Simulation summary

r2SCAN+rVV10 predicts that Sr$_3$PbSe$_4$ in #221 has a shear modulus of 29 GPa and a Young's modulus E of 73 GPa.
r2SCAN+rVV10 gives ScOBr (scandium oxybromide) in #166 a shear modulus of 24 GPa and a Young's modulus E of 62 GPa.
DFT (PBEsol) predicts that Ni2Pd4In in Cmmm has a shear modulus of 55 GPa and a Young's modulus E of 149 GPa.
r2SCAN meta-GGA predicts that Fe$_5$Al$_8$ in #217 has a shear modulus of 55 GPa and a Young's modulus E of 144 GPa.